First-principles data

1. Ca2Ge(011)/cubic CuI(110) junction: r2SCAN+rVV10 with HSE06 band edges valence offset (film less substrate) 1.33 eV, conduction offset (film less substrate) -0.528 eV
2. BiOI(001)/CsAu(100) junction: r2SCAN+rVV10 with HSE06 band edges valence offset (film less substrate) -2.22 eV, conduction offset (film less substrate) -1.28 eV
3. tetragonal ZrO2(001)/MgTe(11-20) junction: r2SCAN+rVV10 with HSE06 band edges valence offset (film less substrate) -3.12 eV, conduction offset (film less substrate) -0.536 eV
4. LaOF(001)/CaS(100) junction: r2SCAN+rVV10 with HSE06 band edges valence offset (film less substrate) -1.06 eV, conduction offset (film less substrate) 1.94 eV
5. CaMg2As2(10-11)/ZnO(10-10) junction: r2SCAN+rVV10 with HSE06 band edges valence offset (film less substrate) 2.26 eV, conduction offset (film less substrate) 1.58 eV
6. P63/mmc BN(0001) on Fm-3m K2PdCl6(111): r2SCAN+rVV10 with HSE06 band edges valence offset (film less substrate) 0.461 eV, conduction offset (film less substrate) 3.84 eV
7. P4/nmm ThOTe(001) on I41/amd HfSiO4(110): r2SCAN+rVV10 with HSE06 band edges valence offset (film less substrate) 3.92 eV, conduction offset (film less substrate) -2.83 eV
8. SnS2(0001)/RbLaO2(0001) junction: r2SCAN+rVV10 with HSE06 band edges valence offset (film less substrate) -1.29 eV, conduction offset (film less substrate) -3.76 eV
9. ZnSiAs2(110)/SnSe2(0001) junction: r2SCAN+rVV10 with HSE06 band edges valence offset (film less substrate) 0.939 eV, conduction offset (film less substrate) 1.36 eV
10. I-43d Sc4C3(100) on I4/mmm SrO2(001): r2SCAN+rVV10 with HSE06 band edges valence offset (film less substrate) 2.84 eV, conduction offset (film less substrate) -0.900 eV
11. CaNb2O4(100)/AgLaOS(001) junction: r2SCAN+rVV10 with HSE06 band edges valence offset (film less substrate) 0.124 eV, conduction offset (film less substrate) -0.177 eV
12. GaSb(111)A/CaMg2As2(0001) junction: r2SCAN+rVV10 with HSE06 band edges valence offset (film less substrate) 0.772 eV, conduction offset (film less substrate) -0.456 eV
13. P-4m2 Si3Ge(110) [diamond structure (100)] on Pnma CaZrO3(010), fit 2: r2SCAN+rVV10 with HSE06 band edges valence offset (film less substrate) 3.56 eV, conduction offset (film less substrate) -1.25 eV
14. Pa-3 PtP2(110) on Pm-3m SrTiO3(110), fit 2: r2SCAN+rVV10 with HSE06 band edges valence offset (film less substrate) 2.33 eV, conduction offset (film less substrate) 0.750 eV
15. PbS(110)/tetragonal PbTiO3(100) junction, coincidence cell 2: r2SCAN+rVV10 with HSE06 band edges valence offset (film less substrate) 1.53 eV, conduction offset (film less substrate) -0.880 eV
16. InAs(110)/trigonal SiO2(01-11) junction: r2SCAN+rVV10 with HSE06 band edges valence offset (film less substrate) 3.60 eV, conduction offset (film less substrate) -3.97 eV
17. KAuO2(010)/Zn2SnO4(001) [spinel (100)] junction: r2SCAN+rVV10 with HSE06 band edges valence offset (film less substrate) -1.29 eV, conduction offset (film less substrate) -1.20 eV
18. LaCuO2(01-12)/TlI(111) junction: r2SCAN+rVV10 with HSE06 band edges valence offset (film less substrate) -0.514 eV, conduction offset (film less substrate) 1.05 eV
19. Tb2O2Te(101)/WSe2(0001) junction, coincidence cell 2: r2SCAN+rVV10 with HSE06 band edges (remark: 4f levels left out) valence offset (film less substrate) 1.19 eV, conduction offset (film less substrate) 1.54 eV
20. RbNdO2(10-14)/GaP(110) junction: r2SCAN+rVV10 with HSE06 band edges (remark: 4f levels left out) valence offset (film less substrate) -1.20 eV, conduction offset (film less substrate) 1.38 eV
21. YPO4(100)/trigonal La2O3(01-11) junction: r2SCAN+rVV10 with HSE06 band edges valence offset (film less substrate) -1.73 eV, conduction offset (film less substrate) 0.869 eV
22. SnS2(0001)/Sr3V2O8(0001) junction: r2SCAN+rVV10 with HSE06 band edges valence offset (film less substrate) -1.20 eV, conduction offset (film less substrate) -4.15 eV
23. KDyS2(10-14)/GaAs(110) junction: r2SCAN+rVV10 with HSE06 band edges (remark: 4f levels left out) valence offset (film less substrate) -1.50 eV, conduction offset (film less substrate) 0.359 eV
24. ZrGeTe4(010)/CaTiO3(001) junction: r2SCAN+rVV10 with HSE06 band edges valence offset (film less substrate) 2.49 eV, conduction offset (film less substrate) -0.796 eV
25. BAs(110)/orthorhombic BaTiO3(100) junction, coincidence cell 4: r2SCAN+rVV10 with HSE06 band edges valence offset (film less substrate) 2.78 eV, conduction offset (film less substrate) 1.02 eV
26. SrHfO3(001)/ZnAl2O4(110) junction: r2SCAN+rVV10 with HSE06 band edges valence offset (film less substrate) -0.147 eV, conduction offset (film less substrate) -0.444 eV
27. Sb2S3(101)/BaMg2As2(0001) junction, coincidence cell 2: r2SCAN+rVV10 with HSE06 band edges valence offset (film less substrate) -1.40 eV, conduction offset (film less substrate) -1.18 eV
28. Pnnm InS(010) on Cmcm BaCu4S3(011): r2SCAN+rVV10 with HSE06 band edges valence offset (film less substrate) -0.932 eV, conduction offset (film less substrate) 0.0894 eV
29. Mg2Si(111)/BaO2(001) junction: r2SCAN+rVV10 with HSE06 band edges valence offset (film less substrate) 3.20 eV, conduction offset (film less substrate) -0.118 eV
30. RbCl(110)/hexagonal MoTe2(0001) junction, coincidence cell 2: r2SCAN+rVV10 with HSE06 band edges valence offset (film less substrate) -2.14 eV, conduction offset (film less substrate) 2.95 eV
31. As2Te3(100)/NaYS2(0001) junction: r2SCAN+rVV10 with HSE06 band edges valence offset (film less substrate) 0.141 eV, conduction offset (film less substrate) -2.37 eV
32. IrP3(100)/NaBr(100) junction: r2SCAN+rVV10 with HSE06 band edges valence offset (film less substrate) 2.09 eV, conduction offset (film less substrate) -2.56 eV